formula, space group, theory, calculated direct gap Eg^dir [eV]
Li2TeCl6, P-31m, DFT-HSE06, 3.30
NaPbF3, "P6_3, hexagonal", DFT-r2SCAN, 5.27
ClOF3, P-1, DFT-HSE06, 5.79
CsNa2BN2, I4/mmm, DFT-HSE06, 3.74